Relaxed structures from a DFT study of Si2Cl6 adsorbed on hydroxylated β-Ga2O3(010), with 5.8 terminal OH and 5.8 bridging OH per nm²

They can include metastable forms and reference structures, such as a clean host or a free molecule. Learned potentials proposed many of the starting structures, and made any amorphous part.

A slab (Cl6Ga48H32O88Si2), relaxed in r2SCAN+rVV10 with the first 64 atoms held:
176
Lattice="11.595 0 0 -2.9132 11.8541 0 0 0 33" pbc="T T F"
H 0.086 2.013 5
H 5.877 2.017 5.003
H 3.481 5.823 5.08
H 9.279 5.826 5.08
H 0.776 6.104 5.14
H 6.575 6.106 5.142
H 3.143 9.469 5.338
H 8.938 9.467 5.337
O 2.661 6.245 5.365
O 8.458 6.245 5.366
O -0.102 5.953 5.536
O 5.697 5.956 5.538
O 2.764 10.25 5.752
O 8.56 10.249 5.751
O -0.211 1.915 5.909
O 5.583 1.913 5.912
H -0.789 7.461 6.334
H 5.008 7.463 6.335
H 4.661 0.448 6.402
H 10.461 0.448 6.402
H -1.98 11.414 6.382
H 3.818 11.414 6.382
H 4.384 3.201 6.571
H 10.173 3.206 6.567
Ga 0.117 4.928 7.009
Ga 5.914 4.929 7.009
Ga 2.827 6.977 6.999
Ga 8.624 6.977 7
O 1.466 0.061 7.066
O 7.263 0.061 7.067
O -1.32 7.886 7.054
O 4.476 7.888 7.054
O 1.3 11.826 7.138
O 7.098 11.827 7.137
O 1.547 3.789 7.156
O 7.344 3.789 7.156
O 4.306 3.982 7.152
O 10.102 3.982 7.155
O 1.374 8.075 7.207
O 7.172 8.075 7.207
Ga 1.709 9.922 7.244
Ga 7.506 9.922 7.244
Ga 1.116 1.959 7.26
Ga 6.912 1.959 7.261
Ga 2.921 4.041 8.534
Ga 8.717 4.042 8.535
Ga 4.236 1.048 8.644
Ga 10.034 1.049 8.644
O 2.686 2.036 8.598
O 8.483 2.036 8.598
O 0.06 5.902 8.586
O 5.857 5.903 8.587
O 2.857 5.961 8.554
O 8.654 5.961 8.554
Ga -0.029 7.827 8.558
Ga 5.768 7.827 8.558
O 0.17 9.835 8.603
O 5.967 9.835 8.604
Ga -1.381 10.825 8.586
Ga 4.416 10.825 8.587
O 2.834 9.941 8.747
O 8.632 9.941 8.747
O 0.025 1.931 8.768
O 5.823 1.93 8.769
O 9.944 3.975 10.045
O -1.288 7.881 10.037
O 1.546 3.846 10.126
O 7.333 3.857 10.127
O 4.148 3.989 10.05
Ga -0.037 4.825 10.055
Ga 5.758 4.854 10.082
Ga 2.91 6.996 10.082
Ga 8.69 7.017 10.062
O 4.512 7.881 10.07
O 1.339 8.008 10.142
O 7.122 8.017 10.139
O 4.284 0.037 10.187
O 10.062 0.052 10.191
Ga 1.335 1.861 10.213
Ga 7.122 1.873 10.219
Ga 1.558 9.985 10.218
Ga 7.339 9.992 10.204
O -1.39 11.806 10.158
O 4.385 11.815 10.156
Ga -0.105 7.799 11.547
O 2.78 2.045 11.646
Ga 2.977 4.044 11.56
Ga 8.76 4.058 11.551
O 0.077 5.891 11.554
O 5.839 5.91 11.59
O 2.846 5.975 11.614
O 8.616 5.971 11.574
Ga 5.666 7.827 11.622
O 5.885 9.807 11.641
Ga 4.357 1.055 11.728
Ga 10.136 1.079 11.733
O 0.166 1.917 11.721
O 5.954 1.943 11.733
O 8.56 2.075 11.65
O 0.105 9.778 11.656
O 8.502 9.948 11.727
Ga -1.469 10.794 11.707
Ga 4.318 10.816 11.711
O 2.719 9.914 11.763
O 4.275 4.014 13.006
O 10.065 4.018 12.984
O -1.36 7.795 13.002
O 1.623 3.871 13.123
Ga 0.074 4.853 13.05
Ga 5.855 4.919 13.121
Ga 8.618 6.971 13.115
O 7.062 7.944 13.146
O 7.245 0.007 13.235
Ga 1.399 1.872 13.228
Ga 7.196 1.925 13.247
O 7.406 3.93 13.168
Ga 2.885 6.95 13.179
O 4.461 7.83 13.179
O 1.306 7.932 13.228
Ga 1.45 9.941 13.243
Ga 7.236 10.009 13.206
O 4.285 0.014 13.25
O 10.063 0.07 13.27
O -1.433 11.809 13.256
Ga 3.198 3.947 14.507
Ga 9.001 3.998 14.513
Ga -0.285 7.858 14.524
O 5.823 9.766 14.504
O 0.003 2.013 14.58
O 5.805 1.966 14.639
O 2.754 2.131 14.618
O 8.571 2.18 14.614
O 0.15 5.893 14.616
O 8.622 5.879 14.63
O 0.052 9.702 14.579
O 8.615 9.801 14.579
O 2.723 5.819 14.696
O 5.729 5.94 14.665
Ga 5.753 7.877 14.673
Ga 4.199 1.021 14.805
O 2.763 9.918 14.845
Ga -1.416 10.797 14.813
Ga 4.426 10.883 14.797
Ga 10.007 1.048 14.859
H 1.757 5.861 14.911
H 0.103 2.663 15.289
H 5.764 2.718 15.257
H -0.389 5.408 15.309
H 9.099 6.387 15.347
H 5.311 5.396 15.379
H 8.167 9.546 15.409
H 2.209 10.436 15.503
H 3.415 8.691 15.697
O 4.484 3.967 15.878
O 10.305 4.101 15.877
O -1.321 7.444 15.985
O 4.063 8.041 16.12
O 1.501 11.819 16.255
O 10.341 0.206 16.399
O 4.618 11.685 16.385
Cl 7.12 7.951 16.516
H -1.67 8.17 16.509
O -1.296 11.494 16.457
H 6.723 0.273 16.669
H 0.632 11.67 16.669
H -2.17 11.809 16.742
H 4.159 4.135 16.768
H 9.981 4.24 16.771
H 6.588 11.791 16.801
Cl 1.081 5.77 17.804
Si 4.006 7.833 17.756
Cl 0.649 9.09 17.998
Cl 4.94 6.093 18.276
Si 1.837 7.53 18.541
Cl 4.768 9.396 18.789
Cl 1.883 7.387 20.569

A slab (Cl6Ga48H32O88Si2), relaxed in r2SCAN+rVV10 with the first 64 atoms held:
176
Lattice="11.595 0 0 -2.9132 11.8541 0 0 0 33" pbc="T T F"
H 0.086 2.013 5
H 5.877 2.017 5.003
H 3.481 5.823 5.08
H 9.279 5.826 5.08
H 0.776 6.104 5.14
H 6.575 6.106 5.142
H 3.143 9.469 5.338
H 8.938 9.467 5.337
O 2.661 6.245 5.365
O 8.458 6.245 5.366
O -0.102 5.953 5.536
O 5.697 5.956 5.538
O 2.764 10.25 5.752
O 8.56 10.249 5.751
O -0.211 1.915 5.909
O 5.583 1.913 5.912
H -0.789 7.461 6.334
H 5.008 7.463 6.335
H 4.661 0.448 6.402
H 10.461 0.448 6.402
H -1.98 11.414 6.382
H 3.818 11.414 6.382
H 4.384 3.201 6.571
H 10.173 3.206 6.567
Ga 0.117 4.928 7.009
Ga 5.914 4.929 7.009
Ga 2.827 6.977 6.999
Ga 8.624 6.977 7
O 1.466 0.061 7.066
O 7.263 0.061 7.067
O -1.32 7.886 7.054
O 4.476 7.888 7.054
O 1.3 11.826 7.138
O 7.098 11.827 7.137
O 1.547 3.789 7.156
O 7.344 3.789 7.156
O 4.306 3.982 7.152
O 10.102 3.982 7.155
O 1.374 8.075 7.207
O 7.172 8.075 7.207
Ga 1.709 9.922 7.244
Ga 7.506 9.922 7.244
Ga 1.116 1.959 7.26
Ga 6.912 1.959 7.261
Ga 2.921 4.041 8.534
Ga 8.717 4.042 8.535
Ga 4.236 1.048 8.644
Ga 10.034 1.049 8.644
O 2.686 2.036 8.598
O 8.483 2.036 8.598
O 0.06 5.902 8.586
O 5.857 5.903 8.587
O 2.857 5.961 8.554
O 8.654 5.961 8.554
Ga -0.029 7.827 8.558
Ga 5.768 7.827 8.558
O 0.17 9.835 8.603
O 5.967 9.835 8.604
Ga -1.381 10.825 8.586
Ga 4.416 10.825 8.587
O 2.834 9.941 8.747
O 8.632 9.941 8.747
O 0.025 1.931 8.768
O 5.823 1.93 8.769
O -1.29 7.884 10.045
O 4.509 7.876 10.042
O 1.538 3.849 10.138
O 7.341 3.85 10.131
O 4.144 3.978 10.052
O 9.946 3.983 10.052
Ga -0.036 4.844 10.075
Ga 5.758 4.838 10.076
Ga 2.899 7.004 10.072
Ga 8.698 7.004 10.073
O 1.329 8.017 10.142
O 7.128 8.009 10.135
O 4.275 0.047 10.187
O 10.071 0.048 10.188
Ga 1.328 1.876 10.22
Ga 7.131 1.873 10.213
Ga 1.544 9.991 10.209
Ga 7.342 9.989 10.202
O -1.399 11.82 10.15
O 4.395 11.816 10.153
Ga 2.982 4.051 11.578
Ga 8.777 4.058 11.567
O 0.046 5.903 11.581
O 5.841 5.876 11.591
O 2.808 5.97 11.591
O 8.628 5.977 11.6
Ga -0.126 7.82 11.575
Ga 5.679 7.791 11.568
O 5.889 9.798 11.636
Ga 4.352 1.071 11.722
Ga 10.153 1.058 11.736
O 0.177 1.907 11.745
O 5.97 1.926 11.736
O 2.772 2.054 11.659
O 8.577 2.056 11.657
O 0.088 9.811 11.654
O 2.703 9.946 11.739
O 8.501 9.945 11.732
Ga -1.484 10.817 11.696
Ga 4.319 10.805 11.699
O 4.266 3.995 13.017
O 10.078 4.003 13.009
O -1.396 7.861 13.044
O 4.388 7.868 13.008
Ga 0.076 4.88 13.097
Ga 5.86 4.864 13.127
Ga 2.805 6.983 13.128
Ga 8.606 6.984 13.144
O 7.029 7.927 13.138
Ga 7.229 1.891 13.223
O 1.631 3.901 13.172
O 7.447 3.918 13.158
O 1.244 7.97 13.169
Ga 7.205 9.95 13.194
Ga 1.456 9.975 13.227
O 4.376 11.816 13.246
O 4.271 0.048 13.256
O 10.068 0.03 13.27
Ga 1.423 1.905 13.259
O -1.444 11.817 13.269
Ga 8.986 3.998 14.521
Ga 5.485 7.828 14.538
Ga -0.265 7.85 14.548
O 0.017 1.994 14.614
O 5.837 2.037 14.594
O 2.791 2.155 14.643
O 8.558 2.154 14.641
Ga 3.196 4.012 14.565
O 0.083 5.942 14.611
O 2.815 5.919 14.637
O 5.874 5.929 14.638
O 0.082 9.725 14.619
O 5.873 9.68 14.592
O 8.573 9.768 14.611
O 8.65 5.908 14.679
O 2.781 9.897 14.711
Ga -1.422 10.719 14.737
Ga 10.009 1.05 14.816
Ga 4.251 1.071 14.791
Ga 4.429 10.8 14.797
H 0.002 2.737 15.241
H -0.371 5.474 15.35
H 5.374 5.46 15.367
H 3.303 6.389 15.368
H 9.131 6.373 15.405
H 8.073 9.813 15.438
H 6.191 2.233 15.484
H 2.248 10.165 15.484
O 10.28 4.043 15.886
O 4.281 4.326 16.005
O 4.418 7.554 16.003
O -1.35 7.658 16.025
O 4.38 0.018 16.258
O 10.344 0.157 16.358
O 4.759 11.548 16.393
O -1.717 11.607 16.36
H 4.175 8.31 16.545
H 7.19 0.497 16.645
H 4.526 3.624 16.62
H -2.725 11.762 16.557
H 6.587 11.697 16.74
H 9.971 3.964 16.793
H -1.062 8.092 16.834
H -1.208 11.223 17.128
Cl 5.98 2.087 17.624
Si 4.422 0.257 17.857
Cl 0.122 10.257 18.213
Cl 3.029 1.563 18.634
Cl 3.358 9.115 18.702
Si 2.985 11.033 19.354
Cl 7.717 0.032 19.703
Cl 2.03 10.928 21.151

A slab (Cl6Ga48H32O88Si2), relaxed in r2SCAN+rVV10 with the first 64 atoms held:
176
Lattice="11.595 0 0 -2.9132 11.8541 0 0 0 33" pbc="T T F"
H 0.086 2.013 5
H 5.877 2.017 5.003
H 3.481 5.823 5.08
H 9.279 5.826 5.08
H 0.776 6.104 5.14
H 6.575 6.106 5.142
H 3.143 9.469 5.338
H 8.938 9.467 5.337
O 2.661 6.245 5.365
O 8.458 6.245 5.366
O -0.102 5.953 5.536
O 5.697 5.956 5.538
O 2.764 10.25 5.752
O 8.56 10.249 5.751
O -0.211 1.915 5.909
O 5.583 1.913 5.912
H -0.789 7.461 6.334
H 5.008 7.463 6.335
H 4.661 0.448 6.402
H 10.461 0.448 6.402
H -1.98 11.414 6.382
H 3.818 11.414 6.382
H 4.384 3.201 6.571
H 10.173 3.206 6.567
Ga 0.117 4.928 7.009
Ga 5.914 4.929 7.009
Ga 2.827 6.977 6.999
Ga 8.624 6.977 7
O 1.466 0.061 7.066
O 7.263 0.061 7.067
O -1.32 7.886 7.054
O 4.476 7.888 7.054
O 1.3 11.826 7.138
O 7.098 11.827 7.137
O 1.547 3.789 7.156
O 7.344 3.789 7.156
O 4.306 3.982 7.152
O 10.102 3.982 7.155
O 1.374 8.075 7.207
O 7.172 8.075 7.207
Ga 1.709 9.922 7.244
Ga 7.506 9.922 7.244
Ga 1.116 1.959 7.26
Ga 6.912 1.959 7.261
Ga 2.921 4.041 8.534
Ga 8.717 4.042 8.535
Ga 4.236 1.048 8.644
Ga 10.034 1.049 8.644
O 2.686 2.036 8.598
O 8.483 2.036 8.598
O 0.06 5.902 8.586
O 5.857 5.903 8.587
O 2.857 5.961 8.554
O 8.654 5.961 8.554
Ga -0.029 7.827 8.558
Ga 5.768 7.827 8.558
O 0.17 9.835 8.603
O 5.967 9.835 8.604
Ga -1.381 10.825 8.586
Ga 4.416 10.825 8.587
O 2.834 9.941 8.747
O 8.632 9.941 8.747
O 0.025 1.931 8.768
O 5.823 1.93 8.769
O 9.946 3.975 10.049
O -1.29 7.887 10.042
O 4.511 7.876 10.046
O 1.542 3.846 10.141
O 7.341 3.851 10.128
O 4.15 3.986 10.053
Ga -0.036 4.835 10.068
Ga 5.763 4.848 10.084
Ga 2.899 7.002 10.073
Ga 8.702 7.004 10.073
O 1.328 8.013 10.133
O 7.132 8.012 10.147
O 4.4 11.817 10.148
O 4.271 0.044 10.184
O 10.077 0.046 10.189
Ga 1.329 1.874 10.225
Ga 7.13 1.875 10.207
Ga 1.542 9.986 10.202
Ga 7.347 9.988 10.218
O -1.405 11.819 10.153
O 8.578 2.048 11.646
Ga 2.99 4.053 11.578
Ga 8.781 4.054 11.565
O 0.04 5.893 11.569
O 5.855 5.888 11.601
O 2.812 5.971 11.596
O 8.627 5.97 11.594
Ga -0.126 7.81 11.571
Ga 5.681 7.803 11.576
O 0.085 9.813 11.644
Ga 4.353 1.062 11.719
Ga 10.157 1.057 11.734
O 5.969 1.921 11.729
O 2.779 2.059 11.66
O 5.897 9.796 11.653
O 2.699 9.942 11.73
Ga -1.483 10.822 11.708
Ga 4.32 10.792 11.68
O 0.176 1.915 11.759
O 8.503 9.951 11.76
O 4.263 4.005 13.021
O 10.094 3.985 13.007
O -1.42 7.857 13.025
O 4.415 7.857 13.022
O 7.459 3.925 13.133
Ga 0.079 4.886 13.09
Ga 5.865 4.859 13.133
Ga 2.81 7.001 13.128
Ga 8.602 6.952 13.148
O 1.222 7.942 13.123
Ga 7.242 1.897 13.205
O 1.624 3.893 13.194
O 7.061 7.958 13.199
Ga 1.412 9.954 13.206
O 4.359 11.807 13.235
O 4.29 0.043 13.265
O 10.064 0.032 13.269
Ga 1.431 1.906 13.267
Ga 7.252 9.956 13.252
O -1.421 11.839 13.256
Ga 8.993 3.994 14.518
Ga -0.305 7.844 14.538
O 5.872 2.111 14.563
O 2.815 2.163 14.646
O 8.58 2.155 14.6
Ga 3.194 4.035 14.572
O 2.823 5.94 14.64
O 5.886 5.921 14.644
O 0.09 5.952 14.6
Ga 5.506 7.825 14.563
O 0.059 9.686 14.589
O 2.779 9.746 14.594
O 5.861 9.702 14.62
Ga 4.315 1.136 14.75
O 0.07 1.914 14.74
O 8.653 5.881 14.682
Ga 4.348 10.706 14.703
Ga 10.016 1.04 14.81
O 8.571 9.977 14.783
Ga -1.351 10.835 14.807
H -0.056 2.739 15.256
H -0.342 5.471 15.342
H 5.397 5.456 15.381
H 3.322 6.406 15.37
H 9.156 6.388 15.384
H 6.257 2.266 15.462
H 2.397 9.645 15.495
H 8.019 10.276 15.533
O 10.324 3.992 15.86
O 4.284 4.322 16.009
O -1.363 7.508 16.015
O 4.431 7.54 16.015
O 4.628 0.191 16.314
O 4.214 11.638 16.308
O 6.937 11.838 16.289
O -0.895 11.63 16.362
H 1.666 0.659 16.514
H -1.581 8.236 16.602
H 4.174 8.252 16.612
H 0.811 11.714 16.58
H 5.139 11.782 16.627
H 4.452 3.639 16.667
H 10.026 4.024 16.774
H 10.167 0.38 17.109
Cl 6.446 2.287 17.478
Si 5.926 0.02 17.649
Cl 2.471 9.681 17.632
Cl 3.018 2.112 18.431
Cl 4.62 11.56 19.063
Si 4.33 0.713 19.28
Cl 0.204 11.067 19.975
Cl 5.151 1.646 20.893

A slab (Cl6Ga48H32O88Si2), relaxed in r2SCAN+rVV10 with the first 64 atoms held:
176
Lattice="11.595 0 0 -2.9132 11.8541 0 0 0 33" pbc="T T F"
H 0.086 2.013 5
H 5.877 2.017 5.003
H 3.481 5.823 5.08
H 9.279 5.826 5.08
H 0.776 6.104 5.14
H 6.575 6.106 5.142
H 3.143 9.469 5.338
H 8.938 9.467 5.337
O 2.661 6.245 5.365
O 8.458 6.245 5.366
O -0.102 5.953 5.536
O 5.697 5.956 5.538
O 2.764 10.25 5.752
O 8.56 10.249 5.751
O -0.211 1.915 5.909
O 5.583 1.913 5.912
H -0.789 7.461 6.334
H 5.008 7.463 6.335
H 4.661 0.448 6.402
H 10.461 0.448 6.402
H -1.98 11.414 6.382
H 3.818 11.414 6.382
H 4.384 3.201 6.571
H 10.173 3.206 6.567
Ga 0.117 4.928 7.009
Ga 5.914 4.929 7.009
Ga 2.827 6.977 6.999
Ga 8.624 6.977 7
O 1.466 0.061 7.066
O 7.263 0.061 7.067
O -1.32 7.886 7.054
O 4.476 7.888 7.054
O 1.3 11.826 7.138
O 7.098 11.827 7.137
O 1.547 3.789 7.156
O 7.344 3.789 7.156
O 4.306 3.982 7.152
O 10.102 3.982 7.155
O 1.374 8.075 7.207
O 7.172 8.075 7.207
Ga 1.709 9.922 7.244
Ga 7.506 9.922 7.244
Ga 1.116 1.959 7.26
Ga 6.912 1.959 7.261
Ga 2.921 4.041 8.534
Ga 8.717 4.042 8.535
Ga 4.236 1.048 8.644
Ga 10.034 1.049 8.644
O 2.686 2.036 8.598
O 8.483 2.036 8.598
O 0.06 5.902 8.586
O 5.857 5.903 8.587
O 2.857 5.961 8.554
O 8.654 5.961 8.554
Ga -0.029 7.827 8.558
Ga 5.768 7.827 8.558
O 0.17 9.835 8.603
O 5.967 9.835 8.604
Ga -1.381 10.825 8.586
Ga 4.416 10.825 8.587
O 2.834 9.941 8.747
O 8.632 9.941 8.747
O 0.025 1.931 8.768
O 5.823 1.93 8.769
O 9.947 3.975 10.049
O -1.29 7.887 10.042
O 4.51 7.876 10.045
O 1.543 3.847 10.141
O 7.341 3.85 10.128
O 4.149 3.985 10.053
Ga -0.036 4.835 10.068
Ga 5.763 4.847 10.082
Ga 2.899 7.001 10.074
Ga 8.701 7.004 10.073
O 1.328 8.013 10.135
O 7.132 8.012 10.146
O 4.399 11.818 10.148
O 4.271 0.045 10.185
O 10.077 0.045 10.188
Ga 1.329 1.875 10.224
Ga 7.13 1.874 10.208
Ga 1.543 9.987 10.203
Ga 7.346 9.988 10.218
O -1.405 11.82 10.153
O 8.577 2.049 11.647
Ga 2.99 4.055 11.578
Ga 8.781 4.053 11.565
O 0.04 5.894 11.57
O 5.855 5.888 11.597
O 2.811 5.972 11.598
O 8.628 5.969 11.593
Ga -0.127 7.811 11.572
Ga 5.681 7.804 11.575
O 0.084 9.814 11.646
Ga 4.352 1.062 11.721
Ga 10.158 1.059 11.73
O 5.969 1.92 11.733
O 2.779 2.059 11.662
O 5.896 9.796 11.651
O 2.697 9.945 11.73
Ga -1.484 10.823 11.708
Ga 4.32 10.793 11.682
O 0.176 1.92 11.756
O 8.502 9.951 11.759
O 4.268 4.002 13.019
O 10.094 3.986 13.007
O -1.42 7.859 13.026
O 4.415 7.851 13.021
O 7.456 3.923 13.131
Ga 0.08 4.888 13.091
Ga 5.867 4.864 13.127
Ga 2.809 7.003 13.131
Ga 8.602 6.955 13.146
O 1.219 7.943 13.128
Ga 7.24 1.894 13.207
O 1.626 3.894 13.194
O 7.06 7.956 13.193
Ga 1.41 9.953 13.209
O 4.363 11.806 13.237
O 4.291 0.042 13.271
O 10.067 0.036 13.263
Ga 1.433 1.909 13.264
Ga 7.25 9.958 13.25
O -1.423 11.842 13.254
Ga 8.99 4 14.514
Ga -0.307 7.848 14.542
O 5.872 2.098 14.585
O 2.82 2.167 14.649
O 8.572 2.162 14.606
Ga 3.203 4.036 14.571
O 2.823 5.936 14.642
O 5.888 5.919 14.642
O 0.089 5.955 14.601
Ga 5.509 7.823 14.562
O 0.051 9.692 14.596
O 2.779 9.745 14.582
O 5.861 9.697 14.612
O 0.072 1.926 14.739
O 8.651 5.884 14.681
Ga 4.351 10.699 14.708
Ga 10.016 1.049 14.8
Ga 4.31 1.124 14.757
O 8.564 9.972 14.781
Ga -1.362 10.836 14.807
H -0.071 2.758 15.241
H -0.343 5.476 15.344
H 5.387 5.456 15.373
H 3.314 6.409 15.375
H 9.156 6.392 15.382
H 6.273 2.216 15.477
H 2.411 9.607 15.487
H 8.01 10.266 15.531
O 10.325 3.993 15.855
O 4.278 4.328 16.022
O -1.37 7.504 16.015
O 4.418 7.542 16
O -0.976 11.711 16.34
O 4.138 11.653 16.286
O 6.901 11.846 16.26
O 4.545 0.206 16.357
H 1.544 0.736 16.378
H 7.965 0.056 16.551
H 4.56 3.613 16.605
H -1.589 8.226 16.607
H 4.244 8.229 16.654
H 0.709 11.808 16.651
H 10.032 4.003 16.771
H 10.079 0.372 17.108
Cl 6.311 2.223 17.564
Cl 2.369 9.622 17.569
Si 5.778 0 17.671
Cl 5.705 9.659 18.531
Cl 4.277 0.364 19.149
Si 4.62 11.297 19.209
Cl 8.995 0.928 19.356
Cl 4.021 10.87 21.102

A slab (Cl6Ga48H32O88Si2), relaxed in r2SCAN+rVV10 with the first 64 atoms held:
176
Lattice="11.595 0 0 -2.9132 11.8541 0 0 0 33" pbc="T T F"
H 0.086 2.013 5
H 5.877 2.017 5.003
H 3.481 5.823 5.08
H 9.279 5.826 5.08
H 0.776 6.104 5.14
H 6.575 6.106 5.142
H 3.143 9.469 5.338
H 8.938 9.467 5.337
O 2.661 6.245 5.365
O 8.458 6.245 5.366
O -0.102 5.953 5.536
O 5.697 5.956 5.538
O 2.764 10.25 5.752
O 8.56 10.249 5.751
O -0.211 1.915 5.909
O 5.583 1.913 5.912
H -0.789 7.461 6.334
H 5.008 7.463 6.335
H 4.661 0.448 6.402
H 10.461 0.448 6.402
H -1.98 11.414 6.382
H 3.818 11.414 6.382
H 4.384 3.201 6.571
H 10.173 3.206 6.567
Ga 0.117 4.928 7.009
Ga 5.914 4.929 7.009
Ga 2.827 6.977 6.999
Ga 8.624 6.977 7
O 1.466 0.061 7.066
O 7.263 0.061 7.067
O -1.32 7.886 7.054
O 4.476 7.888 7.054
O 1.3 11.826 7.138
O 7.098 11.827 7.137
O 1.547 3.789 7.156
O 7.344 3.789 7.156
O 4.306 3.982 7.152
O 10.102 3.982 7.155
O 1.374 8.075 7.207
O 7.172 8.075 7.207
Ga 1.709 9.922 7.244
Ga 7.506 9.922 7.244
Ga 1.116 1.959 7.26
Ga 6.912 1.959 7.261
Ga 2.921 4.041 8.534
Ga 8.717 4.042 8.535
Ga 4.236 1.048 8.644
Ga 10.034 1.049 8.644
O 2.686 2.036 8.598
O 8.483 2.036 8.598
O 0.06 5.902 8.586
O 5.857 5.903 8.587
O 2.857 5.961 8.554
O 8.654 5.961 8.554
Ga -0.029 7.827 8.558
Ga 5.768 7.827 8.558
O 0.17 9.835 8.603
O 5.967 9.835 8.604
Ga -1.381 10.825 8.586
Ga 4.416 10.825 8.587
O 2.834 9.941 8.747
O 8.632 9.941 8.747
O 0.025 1.931 8.768
O 5.823 1.93 8.769
O 4.151 3.976 10.045
O 9.947 3.981 10.049
O -1.293 7.879 10.041
O 4.503 7.883 10.038
O 1.541 3.846 10.132
O 7.339 3.848 10.133
Ga -0.035 4.839 10.07
Ga 5.762 4.837 10.068
Ga 2.897 7.004 10.07
Ga 8.695 7.002 10.074
O 1.33 8.015 10.14
O 7.128 8.015 10.139
O 4.276 0.047 10.189
O 10.072 0.049 10.189
Ga 1.329 1.867 10.219
Ga 7.127 1.869 10.221
Ga 1.55 9.992 10.215
Ga 7.347 9.994 10.212
O -1.401 11.812 10.157
O 4.396 11.814 10.158
Ga 2.984 4.038 11.558
Ga 8.781 4.045 11.564
O 0.051 5.903 11.571
O 5.844 5.905 11.566
O 2.815 5.956 11.585
O 8.611 5.962 11.595
Ga -0.128 7.819 11.568
Ga 5.671 7.822 11.561
O 5.889 9.801 11.646
Ga 4.355 1.06 11.736
Ga 10.149 1.066 11.733
O 0.172 1.921 11.742
O 5.969 1.923 11.743
O 2.777 2.056 11.658
O 8.573 2.064 11.659
O 0.091 9.798 11.651
O 2.708 9.94 11.75
O 8.504 9.941 11.746
Ga -1.477 10.812 11.714
Ga 4.32 10.814 11.714
O 4.294 4.005 12.994
O 10.087 4.013 13.005
O -1.413 7.843 13.025
O 4.38 7.845 13.015
Ga 0.083 4.892 13.09
Ga 5.877 4.897 13.084
Ga 2.799 6.952 13.127
Ga 8.597 6.958 13.141
O 1.637 3.906 13.166
O 7.432 3.915 13.172
O 1.248 7.944 13.166
O 7.041 7.945 13.162
Ga 1.447 9.954 13.238
Ga 7.241 9.964 13.229
O 4.268 0.027 13.258
O 10.061 0.037 13.255
Ga 1.41 1.891 13.256
Ga 7.206 1.901 13.26
O -1.435 11.824 13.265
O 4.36 11.833 13.261
Ga 3.21 3.984 14.507
Ga 9.008 4 14.522
Ga -0.3 7.846 14.539
Ga 5.503 7.852 14.519
O 0.021 1.974 14.638
O 5.817 1.965 14.646
O 2.781 2.158 14.63
O 8.579 2.171 14.632
O 0.107 5.95 14.614
O 5.894 5.96 14.609
O 0.045 9.691 14.589
O 5.833 9.698 14.572
O 2.851 5.877 14.662
O 8.646 5.892 14.682
O 8.536 9.89 14.736
Ga 4.21 1.02 14.825
Ga 10.007 1.032 14.821
O 2.751 9.89 14.759
Ga -1.405 10.794 14.81
Ga 4.399 10.816 14.811
H -0.021 2.741 15.237
H 5.761 2.741 15.234
H -0.35 5.463 15.341
H 5.442 5.45 15.325
H 3.381 6.375 15.345
H 9.173 6.399 15.369
H 2.213 10.32 15.469
H 8.005 10.303 15.457
O 4.538 4.033 15.849
O 10.325 4.047 15.878
O -1.359 7.514 16.027
O 4.391 7.58 16.009
H 3.825 8.353 16.132
O 10.238 0.001 16.285
O 1.522 11.833 16.284
O -1.239 11.526 16.442
O 4.579 11.594 16.42
H -1.74 8.287 16.454
H 0.852 0.084 16.735
H 6.672 0.156 16.71
H 0.647 11.679 16.684
H 6.449 11.722 16.691
H 4.246 4.143 16.759
H 10.019 4.076 16.788
Cl 6.715 8.993 17.782
Cl 6.541 5.659 17.869
Cl 2.663 5.82 18.158
Cl 2.746 9.164 18.244
Si 5.928 7.394 18.758
Si 3.577 7.456 18.987
Cl 6.709 7.398 20.644
Cl 3.15 7.402 20.98
